Computed values

Mg3Zn2O5 (magnesium zinc oxide) (space group C2/m), ε_biax = -0.75% in the (010) plane by r²SCAN => calculated band gap 3.4 eV